{"compound": "hydrogen-covered 2×1 silicon (001) surface", "system": "band of the bend of SiH bonded to two Si and Sn (mixed with the bend of SiH bonded to three Si; the higher in wavenumber of 2 such; one mode per cell) at the reacting site before the step H* + H* → H2(g) (at neighbouring atoms of two dimers in one row (Si-H and Sn-H)), cell covering 2.4 square nanometres", "method": "GGA-PBEsol", "remark": "not checked against measurements", "IR intensity per cell with the field normal to the surface [km/mol]": 0.0}
{"compound": "the aqueous cleavage of the W-O bond of WO2(OH)-OWO2OH (a cluster model of WO3) by HF", "system": "6 further explicit waters, etchant at 1 mol/L, a path on which the metal first binds the new group", "method": "ωB97M-V/SMD//B3LYP-D4", "remark": "this method missed its lab check; includes the metal's uptake of water; the metal may hold too few waters; forms with a further bridge, which can be much lower, were left out", "free energy of the product complex with respect to the isolated reactants at 25 °C [kJ mol⁻¹]": -61.5}
{"compound": "low-density amorphous InGaZnO4 (5.24 g/cm³) with one O atom replaced by F", "system": "at an O position whose bonds measured 2.02 and 2.04 Å to Zn and 2.22 and 2.23 Å to In before the defect was created", "method": "r²SCAN", "remark": "a learned potential made the glass; not checked against measurements; one site in one model", "Fermi level, counted upwards from the conduction band minimum, at which the ion takes two electrons and parts into a neutral O vacancy and a distant ion (charge +1) [eV]": 0.82}
{"compound": "aminated monoclinic HfO2(001) with 3.8 × 10¹⁴ cm⁻² bridging NH2 and 3.8 × 10¹⁴ cm⁻² bridging OH", "system": "N atom (bonded to 2 C, and to Hf of the surface) of intact adsorbed pyridine, adsorption density 0.95 nm⁻²", "method": "HSE06 ΔSCF on r²SCAN+rVV10 geometries", "remark": "not checked against measurements; the surface is metastable, as it has a lower form", "nitrogen 1s core-level binding energy shift relative to N with 2 C neighbours in gaseous pyridine [eV]": -0.11}
{"compound": "α-cristobalite SiO2(101) surface with 4.9 single silanol groups per nm²", "system": "band of the Si-O stretch of OH bonded to Si (mixed with the symmetric N-C stretch of CH3 bonded to N; one mode per cell) at the reacting site after the step O-H* + HfCp(NMe2)3 → O-Hf(NMe2)3* + CpH, cell covering 1.6 square nanometres", "method": "rev-vdW-DF2", "remark": "not checked against measurements; the product may have lower forms", "IR intensity per cell with the field normal to the surface [km/mol]": 19}
{"compound": "a free-standing (011) film of 8 cation layers cut from polar orthorhombic (Pca21) Hf0.5Zr0.5O2", "system": "polar axis c, Hf and Zr in alternate planes, 1×2 cell, with 1 × (OH⁻ added on the positive face and H⁺ added on the negative face) per 75 Å² cell", "method": "r²SCAN+rVV10", "remark": "not checked against measurements; the bare film is only metastable; sensitive to the arrangement of H", "change in ionization potential relative to the bare film (from the bulk VBM, averaged over both surfaces) [eV]": 0.38}
{"compound": "the reaction SiH2Cl2* → SiHCl2* + H* on Ni-terminated δ-Ni2Si(100) (axes b < a < c) precovered with 2.9 PF3 per nm²", "system": "1.05 nm² cell", "method": "RPBE//rev-vdW-DF2", "remark": "not checked against measurements; the layer rearranges into a higher form than its reference, and a lower one may exist; it may split as it lands", "reaction energy for separately adsorbed reactants and products [eV]": -0.27}
{"compound": "β-gallium oxide", "system": "Mo(Ga) defect, charge +2, spin 1/2, on the Ga site with 6 O at a mean 2.00 Å, about Cs symmetry, nucleus: Ga with 4 O at 1.82 to 1.91 Å, 3.52 Å from the atom with the most spin, mean of 2 alike", "method": "HSE", "remark": "the isotropic part lacks core polarization", "gallium-69 contact hyperfine constant [MHz]": 9.01, "anisotropic part (A∥ − a_iso)/2 of the ⁶⁹Ga hyperfine interaction [MHz]": 0.78}
{"compound": "(Na, Y) co-doped layered hexagonal ZnO with 8.33% Na and 8.33% Y on the cation sites, layers held flat", "system": "0 GPa, Zn40Na4Y4O48 quasirandom supercell, single configuration", "method": "r²SCAN+rVV10", "remark": "not checked against measurements", "lattice constant a [Å]": 3.478, "c [Å]": 4.518}
{"compound": "amorphous gallium-zinc oxide (1:2 Ga:Zn)", "system": "Zn atom (neighbours O at 2.00, 2.13 and 2.14 Å; H at 1.65 Å; nearest metal Zn at 2.81 Å; 1.65 Å from the defect) at an O vacancy holding one H (charge 0; as H on metal; the missing O was bonded to 1 Ga and 2 Zn; nearest metals Zn at 1.7 Å, Ga at 1.9 Å, Zn at 2.3 Å, Zn at 3.2 Å and Zn at 3.4 Å)", "method": "HSE06 on r²SCAN geometries", "remark": "a learned potential made the glass; it may ionize in a larger cell; this form is never the stable one in HSE06", "integrated s spin density within the atom's PAW sphere [electrons]": 0.002, "p-projected spin density integrated over the atomic PAW sphere [electrons]": 0.017, "atomic d spin population ρd within the PAW radius [electrons]": 0.019}
{"compound": "rutile titanium dioxide", "space_group": "P42/mnm, #136", "system": "Zn(Ti) defect, total spin moment of 1 μB in the -1 charge state and 0 μB in the -2 charge state", "method": "DD-r²SCAN", "remark": "one charge is never the lowest (negative U); depends on the cell's size; such values missed their lab check", "effective vibrational quantum ħΩ at charge -1 along the generalized coordinate Q between charge states -1 and -2 [meV]": 31, "E(q = -2, Req of q = -1) − E(q = -2, Req of q = -2) [eV]": 1.46, "S (q = -2, from the q = -1 geometry)": 37, "effective vibrational quantum ħΩ at charge -2 along the generalized coordinate Q between charge states -1 and -2 [meV]": 36, "luminescence band width at 0 K for capture of an electron by the defect with charge -1 [eV]": 0.56}
{"compound": "amorphous In2O3", "system": "O atom (bonded to 3 In; 2.73 Å from the defect) at interstitial H (charge -1; as a hydroxyl; nearest metals In at 2.4 Å, In at 2.5 Å, In at 2.7 Å, In at 2.9 Å and In at 2.9 Å)", "method": "r²SCAN", "remark": "such values missed their lab check; a learned potential made the glass; it may ionize in a larger cell; metals trap two of the electrons, and in HSE06 such forms are almost never as stable as charge +1; includes a lasting rearrangement of the glass", "¹⁷O quadrupolar coupling constant C_Q [MHz]": 4.24, "asymmetry parameter η of the electric field gradient tensor": 0.02}